r2SCAN meta-GGA run on HfIr₆Ga intermetallic in Fm3̄m finished: cell volume per atom = 14.8 Å^3/atom